formula	symmetry	case	theory	remark	result
LaAg₃In₂(101̄0) slab	P6₃/mmc	12.4 Å thin film	DFT-r2SCAN	doubtful	DOS within ~0.2 eV of E_F 0.454 states/eV per atom
Sc3Ru2Ir	P-3m1	(10-10) surface, 3.9 Å film	DFT-HSE06	-	DOS within ~0.2 eV of E_F 0.419 states/eV per atom
TaNb₂Al(110) slab	P4/mmm	4.8 Å thin film	DFT-HSE06	-	DOS within ~0.2 eV of E_F 0.790 states/eV per atom
MnIr₅	-	(010) thin film, about 11 Å thick, with platinum in place of the outermost iridium	vdW-DF-cx	-	DOS within ~0.2 eV of E_F 0.932 states/eV per atom; spin polarisation in the vicinity of the Fermi level 33.46 %; largest atomic spin magnetic moment 2.973 μ_B
Sc₃P₂(010) slab	Pnma	3.7 Å thin film	r2SCAN+D3(BJ)-ATM	-	DOS within ~0.2 eV of E_F 1.383 states/eV per atom
Ga-III	I4/mmm	(001) surface, 11.2 Å film	DFT (LDA)	doubtful	DOS within ~0.2 eV of E_F 0.322 states/eV per atom
GdCd3	P63/mmc	(10-10) surface, 11.4 Å film	DFT-PBEsol	doubtful	DOS within ~0.2 eV of E_F 1.129 states/eV per atom
TiNiAl2	P4/mmm	(110) surface, 10.0 Å film	DFT-HSE06	-	DOS within ~0.2 eV of E_F 0.579 states/eV per atom